First-principles data

crystal	system	functional	remark	result
one-third dissociated H2S monolayer on zinc-blende ZnS(110) (one molecule per surface Zn, fragments SH and H)	band of the antisymmetric deformation of CH3 bonded to Si (6 modes per cell) at the reacting site after the step S-H* + SiMe3(NMe2) → S-SiMe3* + HNMe2, 1.2 nm² cell	r²SCAN+rVV10	the product may have lower forms	ν̃_harm of the band's lowest-wavenumber component 1416 cm-1; harmonic vibrational frequency of the band's highest mode 1452 cm-1; harmonic IR band position for out-of-plane polarization 1439 cm-1; harmonic wavenumber for an electric field parallel to the surface 1434 cm-1
bare (110)-oriented Mo	band of the umbrella of CH3 bonded to Mo and Si (mixed with the antisymmetric deformation of CH3 bonded to Mo and Si; 3 modes per cell) at the reacting site before the step Cl* + SiMe3* → SiMe3Cl (earlier: SiMe3Cl dissociates at its bond to Cl), 1.1 nm² cell	r²SCAN+rVV10	such values missed their lab check in r2SCAN+rVV10	ν̃_harm of the band's lowest-wavenumber component 1316 cm-1; harmonic vibrational frequency of the band's highest mode 1342 cm-1